We ran hybrid DFT (HSE06) on Mg₃La₃Pt₂Pd (space group P6̄2m, No. 189) and found that its near-Fermi-level density of states (DOS, window half-width ≈ 0.2 eV) is 0.614 states/eV per atom. We ran SG4 on NiPtBi₃ (space group P2₁/m, No. 11) (ε = +1.5% along [001], all other strain components zero) and found that its near-Fermi-level density of states (DOS, window half-width ≈ 0.2 eV) is 0.506 states/eV per atom. We ran DFT-PBEsol on Mg₂Ni₃Si (space group R3̄m, No. 166) and found that its near-Fermi-level density of states (DOS, window half-width ≈ 0.2 eV) is 0.390 states/eV per atom. When Hf₂Ti₂In (space group Pmmm, No. 47) ((001) in-plane biaxial strain of -2%) is calculated with DFT-PBEsol, the near-Fermi-level density of states (DOS, window half-width ≈ 0.2 eV) is 1.452 states/eV per atom and the average of the two in-plane principal stresses (tension taken as positive) is -1.513 GPa. We ran hybrid DFT (HSE06) on ordered NbW₀.₈Mo₀.₂ (space group P4/mmm, No. 123) and found that its near-Fermi-level density of states (DOS, window half-width ≈ 0.2 eV) is 0.597 states/eV per atom, its arithmetic mean of the Voigt and Reuss shear moduli is 57.83 GPa, its Young's modulus (Voigt–Reuss–Hill average) is 161.0 GPa, its single-crystal elastic constant C11 is 393.9 GPa, its single-crystal elastic constant C12 is 182.0 GPa and its single-crystal elastic constant C13 is 174.0 GPa. We ran hybrid DFT (HSE06) on MnWC₂ (space group P6₃/mmc, No. 194) (remark: doubtful: a missing or small moment may come from starting with too little spin, or none) and found that its near-Fermi-level density of states (DOS, window half-width ≈ 0.2 eV) is 0.261 states/eV per atom. When Sc₂Se (space group P3̄m1, No. 164) is calculated with rev-vdW-DF2, the near-Fermi-level density of states (DOS, window half-width ≈ 0.2 eV) is 0.986 states/eV per atom. We ran N12 on Ru7Al (space group Fm-3m) (+4.5% shear strain between [110] and [001]) (remark: doubtful) and found that its near-Fermi-level density of states (DOS, window half-width ≈ 0.2 eV) is 1.184 states/eV per atom and its energy relative to the unstrained structure is 14.92 meV/atom. When Sr₂Pd₂Al (space group Fdd2, No. 43) (+2% (001) biaxial strain, out-of-plane dimension fixed) is calculated with DFT (r2SCAN), the near-Fermi-level density of states (DOS, window half-width ≈ 0.2 eV) is 0.517 states/eV per atom, the energy relative to the unstrained structure is 7.478 meV/atom and the average of the two in-plane principal stresses (tension taken as positive) is 2.412 GPa. When CaLu3Se4 (space group Cmmm) is calculated with WC, the near-Fermi-level density of states (DOS, window half-width ≈ 0.2 eV) is 0.413 states/eV per atom. When ordered Sr₀.₅Ca₀.₅FeO₂ (space group I4/mmm, No. 139) is calculated with TASK, the near-Fermi-level density of states (DOS, window half-width ≈ 0.2 eV) is 0.225 states/eV per atom, the spin polarization ratio near the Fermi energy is -61.78 % and the largest on-site spin moment is 3.690 μB. We ran DFT (r2SCAN) on Zn₃N₂ (space group I4/mmm, No. 139) and found that its near-Fermi-level density of states (DOS, window half-width ≈ 0.2 eV) is 0.064 states/eV per atom. We ran rev-vdW-DF2 on HfNbSe₂Te₂ (space group P3m1, No. 156) and found that its near-Fermi-level density of states (DOS, window half-width ≈ 0.2 eV) is 0.556 states/eV per atom. We ran WC on Ta₃Bi₄ (space group I4/mmm, No. 139) and found that its near-Fermi-level density of states (DOS, window half-width ≈ 0.2 eV) is 0.899 states/eV per atom. When CoNiAl (space group I4mm) is calculated with AM05+SOC, the near-Fermi-level density of states (DOS, window half-width ≈ 0.2 eV) is 1.419 states/eV per atom, the largest on-site spin moment is 0.608 μB and the largest single-atom μ_orb (magnitude) is 0.026 μB. When Zr₆GaP₂ (space group P6̄2m, No. 189) is calculated with r2SCAN+SOC (remark: doubtful: the average over energy may be far from the value at the Fermi level itself, and can even change the other way), the near-Fermi-level density of states (DOS, window half-width ≈ 0.2 eV) is 0.302 states/eV per atom.